Ag5Bi3Sr in Pnma, no. 62
functional: r2SCAN
net spin moment: 0.0 μB per atom

S in C2
functional: rev-vdW-DF2
net spin moment: 0.0 μB per atom

PdS6TaY2 in R-3m, no. 166
functional: r2SCAN+rVV10
remark: the magnetic order is undecided
net spin moment: 0.1 μB per atom

Cr2Si2Sm in P4/mmm, no. 123
functional: r2SCAN
remark: 4f moments left out
net spin moment: 0.0 μB per atom

MgOTa in C2/m, no. 12
functional: r2SCAN
net spin moment: 0.0 μB per atom

CaF2OPt in Pmm2, no. 25
functional: r2SCAN
remark: the magnetic order is undecided
net spin moment: 0.0 μB per atom

BaKO4Sb in P4/nmm, no. 129
functional: r2SCAN+rVV10
net spin moment: 0.0 μB per atom

CTa3 in R-3m, no. 166
functional: r2SCAN
net spin moment: 0.0 μB per atom

Cr2ScZn in Pmma, no. 51
functional: r2SCAN
net spin moment: 0.0 μB per atom

Co9HfTa2 in P-3m1, no. 164
functional: r2SCAN
net spin moment: 0.5 μB per atom

Au3MoP2 in P4/mmm, no. 123
functional: r2SCAN+rVV10
net spin moment: 0.0 μB per atom

AlO3V in R32, no. 155
functional: HSE06
net spin moment: 0.0 μB per atom

Au2NiO4Zr in Pm, no. 6
functional: r2SCAN+U
remark: the magnetic order is undecided
net spin moment: 0.2 μB per atom

GaInN4Zn3 in R3m, no. 160
functional: r2SCAN
net spin moment: 0.0 μB per atom

Cu3SbS4 in Pmn21
functional: r2SCAN+rVV10
net spin moment: 0.0 μB per atom

B12C2Tm in Immm, no. 71
functional: r2SCAN
remark: 4f moments left out
net spin moment: 0.0 μB per atom

MgO6TcV2 in R3, no. 146
functional: r2SCAN
net spin moment: 0.1 μB per atom

AlNb2Ti in Fm-3m, no. 225
functional: r2SCAN
net spin moment: 0.4 μB per atom

H2HfN4Ta2 in P-3m1, no. 164
functional: PBEsol
net spin moment: 0.0 μB per atom

Fe4Ge4Nb4Ta in I4/m, no. 87
functional: r2SCAN
remark: the magnetic order is undecided
net spin moment: 0.8 μB per atom

Co2ZnB in P-6m2
functional: r2SCAN
net spin moment: 0.4 μB per atom

FeInIrS5 in C2/m, no. 12
functional: HSE06+D3
net spin moment: 0.0 μB per atom

NbRuTe6W in P-62c, no. 190
functional: r2SCAN+rVV10
remark: the magnetic order is undecided
net spin moment: 0.0 μB per atom

Tm11Os4 in Fm-3m
functional: r2SCAN+rVV10
remark: 4f moments left out
net spin moment: 0.0 μB per atom

Co2HfO6Sn in Ibca, no. 73
functional: r2SCAN+U+rVV10
net spin moment: 0.0 μB per atom

Ru2Se4Sn in Fd-3m, no. 227
functional: r2SCAN+rVV10
net spin moment: 0.0 μB per atom

AlGaP2 in P-4m2, no. 115
functional: r2SCAN
net spin moment: 0.0 μB per atom

CuPSn in Pnma, no. 62
functional: HSE06+D3
net spin moment: 0.0 μB per atom

O4SiSn in C2, no. 5
functional: r2SCAN+rVV10
net spin moment: 0.0 μB per atom

PuNi3-type Fe3Th in R-3m, no. 166
functional: r2SCAN
net spin moment: 1.6 μB per atom
measured: saturation moment per atom 1.03 μB (PuNi3 type, 0 K)

Fe3Ti4Zn5 in P-6m2, no. 187
functional: r2SCAN
net spin moment: 0.2 μB per atom

Rh3WO8 in P2
functional: PBEsol
net spin moment: 0.0 μB per atom